Calculated properties

CaIO4Re in C2/m
functional: DFT-HSE06
computed minimum vertical gap between the valence and conduction bands: 2.78 eV
computed band gap including spin-orbit coupling: 2.52 eV
computed SOC-corrected minimum direct gap: 2.57 eV

In3MoNi12 in P4/mmm
functional: DFT-r2SCAN
Mo 4d PDOS per atom integrated over occupied states: 5.3
centre of gravity of the occupied Mo 4d states with respect to the Fermi energy: -3.82 eV
Ni 3d PDOS per atom integrated over occupied states: 8.9
centre of gravity of the occupied Ni 3d states with respect to the Fermi energy: -1.92 eV
In 5s PDOS per atom integrated over occupied states: 1.3
centre of gravity of the occupied In 5s states with respect to the Fermi energy: -6.77 eV

C12H16N2O5 in P-1
functional: r²SCAN+rVV10
N 2p PDOS per atom integrated over occupied states: 3.9
mean energy of the filled nitrogen 2p states measured from the valence band edge: -4.93 eV

RbCo(SO4)2 in C2/m
functional: r²SCAN+U shifted to the HSE06 gap
n at 589 nm along the indicatrix axis 29° from the crystallographic c axis: 1.87
n(589 nm) at 24° from the a axis: 1.96
refractive index n at 12° from [010] (λ = 589 nm): 2.02

Bi5O7I in Ibca
functional: r²SCAN shifted to the HSE06 gap + SOC
refractive index along the a axis at 589 nm: 2.53
n (E ∥ b, λ = 589 nm): 2.55
nc(589 nm): 2.48

Co2Fe5 in R-3m
functional: DFT-r2SCAN
minimum Fe–Co interatomic distance: 2.44 angstrom
shortest Fe–Fe bond length: 2.44 angstrom

FMnNa2O4P in P2_1/c
functional: DFT-HSE06
computed minimum vertical gap between the valence and conduction bands: 5.04 eV

C15H15NO4 in P-1
functional: DFT-HSE06
computed minimum vertical gap between the valence and conduction bands: 2.96 eV
computed band gap including spin-orbit coupling: 2.32 eV

La4IrAu2 in C2/m
functional: DFT-r2SCAN
total spin magnetic moment with spin-orbit coupling: 0.69 μB per formula unit

Cu2Zn in Cmmm
functional: DFT-r2SCAN
formation energy: -0.08 eV/atom

C10H14Cl4N4Zn in C2/c
functional: r²SCAN+rVV10
H 1s PDOS per atom integrated over occupied states: 0.6
mean energy of the filled hydrogen 1s states measured from the valence band edge: -6.72 eV
Cl 3p PDOS per atom integrated over occupied states: 5.7
mean energy of the filled chlorine 3p states measured from the valence band edge: -1.68 eV

HgS2Zn in Pna2_1
functional: r²SCAN shifted to the HSE06 gap
refractive index along the a axis at 589 nm: 2.72
n (E ∥ b, λ = 589 nm): 2.77
nc(589 nm): 2.81